DFT results

| Crystal | Case | Theory | Remark | ¹⁷O C_Q [MHz] |
|---|---|---|---|---|
| amorphous InGaZnO4 | O atom (bonded to 2 In and 1 Zn at 1.93 to 2.12 Å), defect-free, quenched sample 2 | r2SCAN with semicore states | such values missed their lab check; a learned potential made the glass | 5.15 |